{"compound": "Cu2Te3", "space_group": "P-3m1", "system": "nonmagnetic calculation", "method": "r2SCAN+rVV10", "density ρ [g cm⁻³]": 7.28, "cohesive energy Ec [eV atom⁻¹]": 3.04, "DOS at the Fermi level [per eV per atom]": 0.673}
{"compound": "YNi4PSe4", "space_group": "R-3m", "method": "r2SCAN+rVV10", "remark": "the magnetic order is undecided", "magnetic moment per atom [Bohr magnetons per atom]": 0.02}
{"compound": "LaCr2Si2", "space_group": "I4/mmm", "method": "DFT-r2SCAN", "density ρ [g cm⁻³]": 5.31, "energy relative to competing phases [meV per atom]": -52, "cohesive energy Ec [eV atom⁻¹]": 4.58, "DOS at the Fermi level [per eV per atom]": 0.49}
{"compound": "ditungsten trinitride", "space_group": "R-3c", "method": "DFT-r2SCAN", "mean atomic volume [Å³ per atom]": 10.8}
{"compound": "Ni2GaAl3O8", "space_group": "C2221", "method": "DFT-r2SCAN", "density ρ [g cm⁻³]": 4.98, "energy relative to competing phases [meV per atom]": -13, "cohesive energy Ec [eV atom⁻¹]": 5.77}
{"compound": "MgAl2TeSe3", "space_group": "Pnma", "method": "r2SCAN+rVV10", "bulk modulus [GPa]": 55}
{"compound": "Mg3V7Si5O20(201) surface", "space_group": "C2/m", "method": "r2SCAN+U", "remark": "may be polar", "surface energy per unit area [J/m²]": 1.84}
{"compound": "Ag2InAlO4", "space_group": "C2/c", "method": "DFT-r2SCAN", "computed smallest direct gap [eV]": 1.31}
{"compound": "magnesium fluorosilicate", "space_group": "Pn-3", "method": "DFT-r2SCAN", "magnetic moment per atom [Bohr magnetons per atom]": 0.00}
{"compound": "palladium aluminate", "space_group": "P21/c", "method": "DFT-r2SCAN", "density ρ [g cm⁻³]": 5.43, "energy relative to competing phases [meV per atom]": 58, "cohesive energy Ec [eV atom⁻¹]": 5.71, "DOS at the Fermi level [per eV per atom]": 0.04}
{"compound": "Re3HSe4", "space_group": "P-1", "method": "r2SCAN+rVV10", "magnetic moment per atom [Bohr magnetons per atom]": 0.00}
{"compound": "Li4Tl2BiSb", "space_group": "P63/mmc", "method": "r2SCAN+rVV10", "bulk modulus [GPa]": 32}
{"compound": "NiIn2GeO6", "space_group": "P1", "method": "r2SCAN+U", "E_form [eV atom⁻¹]": -1.76}
{"compound": "Mn4B6PoO12", "space_group": "I-43m", "method": "r2SCAN+U", "density ρ [g cm⁻³]": 4.55}
{"compound": "Mn2HgSn", "space_group": "C2/m", "method": "r2SCAN+rVV10", "magnetic moment per atom [Bohr magnetons per atom]": 0.00}
{"compound": "Ni2Al2Si", "space_group": "P-3m1", "system": "double counting: fixed, bands: pbesol, kelvin: 600", "method": "PBEsol+DMFT at 600 K with a fixed double counting, paramagnetic", "gap in the paramagnetic DMFT spectral function [eV]": 0.0, "m*/m_DFT from DMFT": 1.10, "electronic specific heat coefficient γ per formula unit from dynamical mean-field theory [mJ/(mol K²)]": 3.1, "largest PM-state long-lived site magnetic moment along one axis calculated with DMFT [μ_B]": 0.00, "maximum instantaneous local moment along a single axis (DMFT) [μ_B]": 0.95}
{"compound": "Hf2Mn3Al", "space_group": "R-3m", "method": "DFT-r2SCAN", "maximum magnetic moment on an individual atom [μ_B]": 3.24, "magnetisation μ0M [T]": 0.00, "modulus of the electron spin polarization P(EF) [%]": 0.00, "energy by which FM order is favored over the best competing order [meV per magnetic atom]": -84}
{"compound": "YCr", "space_group": "Pbcm", "method": "DFT-r2SCAN", "E_form [eV atom⁻¹]": 0.09}
{"compound": "YFe3Co2", "space_group": "P6/mmm", "method": "DFT-r2SCAN", "shear modulus of elasticity [GPa]": 64, "Young's modulus E [GPa]": 167}
{"compound": "BaZrWN4", "space_group": "P-1", "method": "DFT-r2SCAN", "mean atomic volume [Å³ per atom]": 16.5}
{"compound": "Ti2SiS5", "space_group": "P1", "method": "r2SCAN+rVV10", "remark": "the magnetic order is undecided", "magnetic moment per atom [Bohr magnetons per atom]": 0.02}
{"compound": "LiSr3OsO6", "space_group": "R-3c", "method": "DFT-r2SCAN", "E_form [eV atom⁻¹]": -2.48}
{"compound": "FeTa2O7", "space_group": "Cm", "method": "DFT-r2SCAN", "maximum magnetic moment on an individual atom [μ_B]": 3.51, "magnetisation μ0M [T]": 0.00, "modulus of the electron spin polarization P(EF) [%]": 0.00, "energy by which FM order is favored over the best competing order [meV per magnetic atom]": -13}
{"compound": "Al9P", "space_group": "Pm", "method": "DFT-r2SCAN", "magnetic moment per atom [Bohr magnetons per atom]": 0.00}